Simulation summary

MnW2Co3Pt3Ni3 (space group P-1)
functional: DFT-PBEsol
remark: doubtful: it relaxed to a cell whose proportions differ from the given one's by over 8%
energy of mixing from MnCoPtNi and WCoPtNi in the Pmmm structure: -61.93 meV/atom
Poisson's ratio (Hill average): 0.289
longitudinal speed of sound in a polycrystal: 5.396 km/s
transverse speed of sound in a polycrystal: 2.940 km/s
elastic Debye temperature: 420.9 K